According to HLE17, neutral interstitial oxygen in Sr2ScRuO6 (strontium scandium ruthenium oxide) [C2/m] (30 atoms per supercell) (remark: not the ground state) has a net spin moment of the cell of 9 μB and a largest spin moment on one atom of 2.044 μB.
According to r²SCAN, a P<sub>Se</sub> center (site 1 of 4) in Cd<sub>3</sub>Mg<sub>3</sub>Se<sub>4</sub>Te<sub>2</sub> [P3m1, No. 156] (1 in every 16 substituted) (remark: doubtful: the moment doesn't fit the electron count, so bands are partly filled on this k-mesh) has a net spin moment of the cell of 0.555 μB and a largest spin moment on one atom of 0.066 μB.